| compound | space group | case | theory | result |
|---|---|---|---|---|
| La4As2SbBi | P2/m | -2.4% uniaxial strain along [100] | r2SCAN | volume 32.4 Å³ per atom |
| CaCoNiGe$_{2}$ | I$\bar{4}$m2, #119 | - | r2SCAN | longitudinal speed of sound in a polycrystal 5.279 km/s; transverse speed of sound in a polycrystal 3.039 km/s; elastic Debye temperature 396.1 K |